We ran r2SCAN on monoclinic GeHf2Ir [P2_1/m] and found that its real part of the dielectric function at 633 nm is 3.7 and its imaginary permittivity ε″ at 633 nm is 18.

We ran r2SCAN on orthorhombic GeIrLu [Pnma] and found that its real part of the dielectric function at 633 nm is 7.3 and its imaginary permittivity ε″ at 633 nm is 15.

We ran r2SCAN on rhombohedral AgPt2Si4 [R-3m] and found that its real part of the dielectric function at 633 nm is -3.9 and its imaginary permittivity ε″ at 633 nm is 14.

We ran r2SCAN on CsCl-type PtSc and found that its real part of the dielectric function at 633 nm is -7.3 and its imaginary permittivity ε″ at 633 nm is 7.5.

When tetragonal Mg4Pt5Zn [P4/mmm] is calculated with r2SCAN, the real part of the dielectric function at 633 nm is -9.5 and the imaginary permittivity ε″ at 633 nm is 17.

When trigonal Al2O9Sr3Zr [P-3m1] is calculated with r2SCAN, the real part of the dielectric function at 633 nm is 1.4 and the imaginary permittivity ε″ at 633 nm is 0.52.

We ran r2SCAN on Sc3AgAl2 [P4/mmm] and found that its real part of the dielectric function at 633 nm is -1.8 and its imaginary permittivity ε″ at 633 nm is 24.

We ran r2SCAN on Nb4SnB2P [P-6m2] and found that its real part of the dielectric function at 633 nm is 8.2 and its imaginary permittivity ε″ at 633 nm is 25.

When tetragonal Al3Ga4Sr2Zn [P-4m2] is calculated with r2SCAN, the real part of the dielectric function at 633 nm is 8.1 and the imaginary permittivity ε″ at 633 nm is 26.

We ran r2SCAN on monoclinic Hf2Ni2P4Pd2Zr [Pm] and found that its real part of the dielectric function at 633 nm is 7.8 and its imaginary permittivity ε″ at 633 nm is 22.

We ran r2SCAN on orthorhombic MgPdSn [Pnma] and found that its real part of the dielectric function at 633 nm is -10 and its imaginary permittivity ε″ at 633 nm is 14.

We ran r2SCAN on BaF [R-3m] and found that its real part of the dielectric function at 633 nm is -4.1 and its imaginary permittivity ε″ at 633 nm is 6.6.